Calculations on the (510) surface of Hf11N15 (C2/m) with r²SCAN yield a work function Φ of 4.02 eV.

With r²SCAN, we obtain for a (111) slab of diamond cubic Sn a work function Φ of 4.54 eV. Measurements on Sn (A5, I41/amd) find a work function of 4.31 eV (photoelectric).

Calculations on a (101̄7) slab of rhombohedral As2 Ca1 Sn1 (R3̄m, no. 166) with r2SCAN+rVV10 yield a work function Φ of 4.44 eV.

Calculations on a (0001) slab of hexagonal Mn1 Pd3 (P6₃/mmc, no. 194) with r²SCAN yield a work function Φ of 4.77 eV.

Calculations on a (010) slab of orthorhombic Co1 Zr1 (Cmcm, no. 63) with r²SCAN yield a work function Φ of 3.75 eV.

With r²SCAN, we obtain for a (010) slab of orthorhombic C3 Hf2 Ta1 (Immm, no. 71) a work function Φ of 3.48 eV.

Calculations on a (102) slab of monoclinic As1 Rh2 Sn1 (P2₁, no. 4) with r2SCAN+rVV10 yield a work function Φ of 4.60 eV.

Calculations on a (0001) slab of hexagonal Ni1 Pt2 (P6₃/mmc, no. 194) with r²SCAN yield a work function Φ of 5.34 eV.

Calculations on a (103) slab of tetragonal Re2 Ta1 (I4/mmm, no. 139) with r²SCAN yield a work function Φ of 4.85 eV.

Calculations on a (111) slab of cubic Fe1 Ga1 Ir2 (Fm3̄m, no. 225) with r²SCAN yield a work function Φ of 4.84 eV.

With r2SCAN+rVV10, we obtain for a (112) slab of tetragonal Ga2 Ru4 Sn1 Zn1 (P4/mmm, no. 123) a work function Φ of 4.73 eV.

Calculations on a (112̄1) slab of trigonal Al2 Fe1 Os2 Sc1 (P3̄m1, no. 164) with r²SCAN yield a work function Φ of 3.85 eV.

Calculations on the (110) surface of Ru3Si (P4/mmm) with r²SCAN yield a work function Φ of 4.93 eV.

With r²SCAN, we obtain for a (310) slab of tetragonal Al1 Li8 (I4/mmm, no. 139) a work function Φ of 2.90 eV.

With r²SCAN, we obtain for a (110) slab of cubic Hf1 Pt2 Sc1 (Fm3̄m, no. 225) a work function Φ of 3.75 eV.

Calculations on a (011̄3) slab of α-Ta₂C (P3̄m1, no. 164) with r²SCAN yield a work function Φ of 4.07 eV.

With r²SCAN, we obtain for a (213̄1) slab of hexagonal La1 Pd5 (P6/mmm, no. 191) a work function Φ of 4.27 eV.

Calculations on the (0001) surface of Hf3Sn2N2 (R-3m) with r²SCAN yield a work function Φ of 4.97 eV.

With LDA, we obtain for a (011) slab of orthorhombic Ca2 Cu1 Si3 Sr1 Zn2 (Cmcm, no. 63) a work function Φ of 3.82 eV.

With r²SCAN, we obtain for a (0001) slab of rhombohedral Au2 C2 Zr3 (R3̄m, no. 166) a work function Φ of 3.49 eV.

Calculations on a (110) slab of cubic In1 Ru2 Ta1 (Fm3̄m, no. 225) with r2SCAN+rVV10 yield a work function Φ of 4.60 eV.

With r²SCAN, we obtain for a (101) slab of tetragonal Pd1 Ta1 W2 (P4₂/mmc, no. 131) a work function Φ of 4.15 eV.

With r²SCAN, we obtain for a (201) slab of orthorhombic Ba2 Pt1 (Pnma, no. 62) a work function Φ of 2.42 eV.

Calculations on the (001) surface of Sc2TaS6 (C2/m) with r2SCAN+D4 yield a work function Φ of 6.79 eV.

With r²SCAN, we obtain for the (30-1) surface of Ru2Ir2Si3P (P21/c) a work function Φ of 4.87 eV.

Calculations on a (110) slab of L21 YPd₂Sn with r²SCAN yield a work function Φ of 3.45 eV.

With r²SCAN, we obtain for the (10-11) surface of ScHfN2 (P-3m1) a work function Φ of 3.75 eV.

With r²SCAN, we obtain for a (101̄0) slab of hexagonal As2 Lu1 Sc1 (P6₃mc, no. 186) a work function Φ of 4.55 eV.

Calculations on a (201) slab of orthorhombic Ge1 Ho1 Pd2 (Pnma, no. 62) with r²SCAN yield a work function Φ of 3.99 eV.

With r²SCAN, we obtain for a (110) slab of orthorhombic Ca3 N1 Sb1 (Cmcm, no. 63) a work function Φ of 2.49 eV.

Calculations on a (101̄4) slab of rhombohedral C2 Nb1 V1 (R3̄m, no. 166) with r²SCAN yield a work function Φ of 3.94 eV.

Calculations on a (001) slab of tetragonal Ni4 Pt1 Ta1 Te2 (I4/mmm, no. 139) (no spin) with r²SCAN yield a work function Φ of 4.29 eV.